Calculated properties

According to r2SCAN, CoAl2 (space group Fddd) has a ρ of 4.62 g/cc, an E<sub>compound</sub> − E<sub>competing</sub> phases of 95 meV/atom, a cohesive energy (E<sub>coh</sub>) of 4.31 eV per atom and a total DOS at the Fermi energy of 0.50 per eV per atom.
According to r2SCAN, Mn2Fe3Ge (space group P4332) has a ρ of 7.15 g/cc, a cohesive energy (E<sub>coh</sub>) of 4.08 eV per atom and a total DOS at the Fermi energy of 0.681 per eV per atom.
According to PBEsol, LiTi2Co2Rh4InSn2 (space group I4/mmm) has a ρ of 9.41 g/cc, an E<sub>compound</sub> − E<sub>competing</sub> phases of 27 meV/atom and a total DOS at the Fermi energy of 0.36 per eV per atom.
According to r2SCAN, the Nb-Fe-Ru-Al compound NbFe<sub>4</sub>Ru<sub>2</sub>Al<sub>5</sub> (space group P2/m) has a ρ of 6.83 g/cc, an E<sub>compound</sub> − E<sub>competing</sub> phases of 102 meV/atom, a cohesive energy (E<sub>coh</sub>) of 5.01 eV per atom and a total DOS at the Fermi energy of 0.31 per eV per atom.
According to r2SCAN+rVV10, CoGa<sub>2</sub>Se<sub>3</sub> (cobalt gallium selenide) (space group P3m1) has a ρ of 5.21 g/cc, an E<sub>compound</sub> − E<sub>competing</sub> phases of 159 meV/atom and a cohesive energy (E<sub>coh</sub>) of 3.61 eV per atom.
According to r2SCAN+rVV10, SnS3 (space group P1) has a ρ of 3.63 g/cc, an E<sub>compound</sub> − E<sub>competing</sub> phases of 12 meV/atom and a cohesive energy (E<sub>coh</sub>) of 3.55 eV per atom.
According to r2SCAN, CaCuAs (calcium copper arsenide) (space group P-6m2) has a ρ of 4.92 g/cc, an E<sub>compound</sub> − E<sub>competing</sub> phases of 44 meV/atom, a cohesive energy (E<sub>coh</sub>) of 3.86 eV per atom and a total DOS at the Fermi energy of 0.26 per eV per atom.
At the r2SCAN+U level, BaNiInO<sub>4</sub> (barium nickel indium oxide) (space group Pmmn) shows a ρ of 5.96 g/cc and an E<sub>compound</sub> − E<sub>competing</sub> phases of 121 meV/atom.
At the r2SCAN level, Y<sub>9</sub>C (yttrium carbide) (space group P6<sub>3</sub>/mcm) shows a ρ of 4.36 g/cc, an E<sub>compound</sub> − E<sub>competing</sub> phases of 40 meV/atom, a cohesive energy (E<sub>coh</sub>) of 4.56 eV per atom and a total DOS at the Fermi energy of 0.53 per eV per atom.
According to r2SCAN, CrIrSi<sub>2</sub> (chromium iridium silicide) (space group P2<sub>1</sub>/c) has a ρ of 9.08 g/cc, an E<sub>compound</sub> − E<sub>competing</sub> phases of 59 meV/atom, a cohesive energy (E<sub>coh</sub>) of 5.47 eV per atom and a total DOS at the Fermi energy of 0.38 per eV per atom.
At the r2SCAN level, La2Sc3Ni5 (space group Pmm2) shows a ρ of 6.39 g/cc, an E<sub>compound</sub> − E<sub>competing</sub> phases of 44 meV/atom, a cohesive energy (E<sub>coh</sub>) of 4.67 eV per atom and a total DOS at the Fermi energy of 0.67 per eV per atom.
At the r2SCAN+rVV10 level, CrNbRuSe<sub>6</sub> (chromium niobium ruthenium selenide) (space group R3m) shows a ρ of 6.26 g/cc, an E<sub>compound</sub> − E<sub>competing</sub> phases of 81 meV/atom, a cohesive energy (E<sub>coh</sub>) of 4.39 eV per atom and a total DOS at the Fermi energy of 0.30 per eV per atom.